Simulation summary

According to MEAM (force field), tetragonal Co3Pt (I4/mmm, no. 139) (-3% strain applied along the [001] axis) has an energy relative to the unstrained structure of 5.410 meV atom⁻¹ and a σ_uniaxial (tensile > 0) of -4.485 GPa.
According to DFT (PBEsol), cubic Mg2RuH6 (Fm-3m, no. 225) (-2% strain applied along the [111] axis) has an energy relative to the unstrained structure of 1.617 meV atom⁻¹ and a σ_uniaxial (tensile > 0) of -2.878 GPa.